* OH-terminated amorphous MoO3 (4.1 groups/nm², a model for natively oxidized Mo) relative to OH-terminated amorphous HfO2 (6.7 groups/nm²), initial uptake of MoO2Cl2 after the inhibitor 3-hexyne (100 Pa; a layer with a one-molecule gap in each cell wherever it stays), under 10 Pa of precursor: transition-state theory on r2SCAN+rVV10 (no better than guessing on published processes) (remark: this method missed its lab check on sticking probabilities; first steps on ideal surfaces, not a film's selectivity; one patch of a glass that a learned potential made; the limits are for a further step that takes 1 s or no time; this approach missed its lab check on selectivity; uptake on oxidised Mo is rough) lower limit of log10 of the uptake rate on oxidised Mo over that on HfO2 at 550 °C -5.1, upper limit of log10 of the uptake rate on oxidized Mo over that on HfO2 at 550 °C -2.1